compound	symmetry	case	theory	surface energy σ [J/m²]
Mn3Cu4Ge2 (manganese copper germanide)	P-62m	(10-10) surface, 12.0 Å thick layer	SevenNet-0 (machine-learned potential)	1.01